Simulation summary

We ran r²SCAN on AcNaSbH in P-6m2, No. 187 and found that its cell volume per atom is 23.7 A^3/atom.